When BiCr₂LaO₆ in R3 (at a pressure of 5 GPa) is calculated with PBE, the net magnetic moment μ is 0.00 μB per atom.